Crystal & Space group & Theory & Remark & Computed band gap E$_g$ [eV] & measured \\
\hline
cubic PtS$_2$ & Fd$\bar{3}$m & HSE06 & - & 2.1 & PtS2 (P-3m1): band gap = 0.95 eV (layer-type structure) \\
Cs4Hg3Zn3Ge2Se12 & C2/c & HSE06 & - & 1.9 & - \\
tetragonal PtIn$_2$Se$_4$ & I4/m & G0W0 with spin-orbit coupling & - & 2.4 & - \\
NaLi3Be2F8 & Ima2 & HSE06 & - & 10.0 & - \\
Zr5Ga3 & P63/mcm & r2SCAN & - & 0.0 & band gap = 0 eV (D8_8 (Mn5Si3 type), a metal, no gap) \\
Rb2Si2O5 & R-3 & HSE06 & - & 5.9 & - \\
rhombohedral Bi$_2$GeTe$_4$ & R$\bar{3}$m & HSE06+D3 & - & 0.8 & band gap = 0.2 eV (0 K) \\
triclinic Al$_9$O$_{12}$(NO$_2$)F$_2$ & P$\bar{1}$ & HSE06 & - & 4.6 & - \\
monoclinic K$_8$Sr$_4$Hg$_4$BiSb$_3$As$_4$ & Pm & HSE06 & - & 0.3 & - \\
TbInF4 & P3m1 & HSE06 & 4f levels left out & 3.5 & - \\
tetragonal MgAs$_2$ & I4$_1$22 & HSE06 & - & 1.5 & - \\
triclinic (PH$_4$)Cl·3HF & P1 & HSE06 & - & 6.2 & - \\
Cs3PO4 & Pnma & DD-r2SCANH with spin-orbit coupling & - & 7.3 & - \\
CdZnInOF5 & P21/c, monoclinic & HSE06 & - & 3.2 & - \\
orthorhombic NaAlTe$_3$ & Pnma & HSE06 & - & 1.6 & - \\
trigonal Cs$_2$Sc(HPO$_3$)$_2$Cl & P$\bar{3}$m1 & HSE06 & - & 6.4 & - \\